Simulation summary

| formula | case | method | remark | ε(0/-1) − E_VBM, In0.5Ga0.5As [eV] |
|---|---|---|---|---|
| interstitial H near the interface of Al2O3 on cation-terminated In0.5Ga0.5As(001) | 0.1 Å into the amorphous Al2O3 from interface 1, the upper cation-terminated (001) face of In0.5Ga0.5As against Al2O3, bonded to 1 O at charge +1, bonded to 1 O at charge -1 | HISS | one site in one model; one charge is only metastable; the H stays a proton, with its electrons on the stack's own atoms; the same calculation in HSE06 missed its lab check | 1.04 |